Computed values

compound	space group	theory	average distance between Ni and its 12 nearest neighbours [Å]
Rh₃Ni₃MnTa	Amm2	r2SCAN meta-GGA	2.637